First-principles data

We ran r²SCAN on SrNdCuS3 (space group Pnma) (remark: no self-trapped carrier was found) and found that its STH binding energy is 0.00 eV.

When CuHg2AlS4 (space group I-4) is calculated with r²SCAN (remark: no self-trapped carrier was found), the STH binding energy is 0.00 eV.

We ran r2SCAN+rVV10 on Mg2Sn2AsP3 (space group C2) (remark: no self-trapped carrier was found) and found that its STH binding energy is 0.00 eV.

We ran r²SCAN on rocksalt SrO and found that its STH binding energy is 0.35 eV and its position of the hole polaron level relative to the valence band edge is 1.33 eV.

When HfNF (space group P21/c) is calculated with r²SCAN (remark: no self-trapped carrier was found), the STH binding energy is 0.00 eV.

We ran r²SCAN on MgAl2GeN4 (space group Pmn21) and found that its STH binding energy is 0.235 eV and its position of the hole polaron level relative to the valence band edge is 0.88 eV.

We ran r²SCAN on zircon-type NbBO4 (remark: no self-trapped carrier was found) and found that its STH binding energy is 0.00 eV.

When MgZn4S5 (space group P3m1) is calculated with r2SCAN+rVV10 (remark: no self-trapped carrier was found), the STH binding energy is 0.00 eV.

We ran r²SCAN on stannite Cu2CdSiTe4 (space group I-42m) (remark: no self-trapped carrier was found) and found that its STH binding energy is 0.00 eV.

We ran r2SCAN+rVV10 on BaSn3O4 (space group P-3m1) and found that its STH binding energy is 0.06 eV, its position of the hole polaron level relative to the valence band edge is 0.69 eV and its depth of the small hole polaron state localised on oxygen is 0.00 eV.

When gamma′-GaSe (space group R-3m) is calculated with r2SCAN+rVV10 (remark: no self-trapped carrier was found), the STH binding energy is 0.00 eV.

When Zn4Se3S (space group R3m) is calculated with r2SCAN+rVV10 (remark: no self-trapped carrier was found), the STH binding energy is 0.00 eV.

When LiCu2PS4 (space group I-42m) is calculated with r²SCAN (remark: no self-trapped carrier was found), the STH binding energy is 0.00 eV.

We ran r²SCAN on scheelite-type CaWO4 and found that its STH binding energy is 0.45 eV and its position of the hole polaron level relative to the valence band edge is 1.65 eV.

When Ag2GaBS4 (space group I-4) is calculated with r²SCAN (remark: no self-trapped carrier was found), the STH binding energy is 0.00 eV.

When Ti2SnO6 (space group P42/mnm) is calculated with r²SCAN, the STH binding energy is 0.19 eV, the position of the hole polaron level relative to the valence band edge is 1.19 eV and the depth of the small hole polaron state localised on oxygen is 1.19 eV.

When Ag2CO3 (space group P21/m) is calculated with r²SCAN (remark: no self-trapped carrier was found), the STH binding energy is 0.00 eV.

We ran r²SCAN on Ba5Sb2O2 (space group C2/m) and found that its STH binding energy is 0.14 eV and its position of the hole polaron level relative to the valence band edge is 0.49 eV.

When Mg3ZnSe4 (space group P-43m) is calculated with r2SCAN+rVV10 (remark: no self-trapped carrier was found), the STH binding energy is 0.00 eV.

When Ba2MgO3 (space group Immm) is calculated with r²SCAN, the STH binding energy is 0.61 eV and the position of the hole polaron level relative to the valence band edge is 1.65 eV.

We ran r2SCAN+rVV10 on AgBiOTe (space group P4/nmm) (remark: no self-trapped carrier was found) and found that its STH binding energy is 0.00 eV.

When 4H-SiC is calculated with r²SCAN (remark: no self-trapped carrier was found), the STH binding energy is 0.00 eV.

We ran r2SCAN+rVV10 on stannite Cu2ZnSiTe4 (space group I-42m) (remark: no self-trapped carrier was found) and found that its STH binding energy is 0.00 eV.

When KHoS2 (space group R-3m) is calculated with r²SCAN (remark: no self-trapped carrier was found), the STH binding energy is 0.00 eV.

When Ba3Ti2O7 (space group Fmm2) is calculated with r²SCAN, the STH binding energy is 0.47 eV and the position of the hole polaron level relative to the valence band edge is 1.36 eV.

When layered monoclinic GeSe2 is calculated with r2SCAN+rVV10 (remark: no self-trapped carrier was found), the STH binding energy is 0.00 eV.

When CuBe2GaS4 (space group I-42m) is calculated with r²SCAN (remark: no self-trapped carrier was found), the STH binding energy is 0.00 eV.

When In2AlP3 (space group I-4m2) is calculated with r²SCAN (remark: no self-trapped carrier was found), the STH binding energy is 0.00 eV.

We ran r²SCAN on Hf3SnO8 (space group P1) and found that its STH binding energy is 0.61 eV and its position of the hole polaron level relative to the valence band edge is 1.70 eV.

We ran r²SCAN on CuAuGa2O4 (space group P-6m2) (remark: no self-trapped carrier was found) and found that its STH binding energy is 0.00 eV.

We ran r²SCAN on ZrSn2O6 (space group Pbcn) and found that its STH binding energy is 0.694 eV and its position of the hole polaron level relative to the valence band edge is 1.92 eV.

We ran r2SCAN+rVV10 on NdCuOTe (space group P4/nmm) (remark: no self-trapped carrier was found) and found that its STH binding energy is 0.00 eV.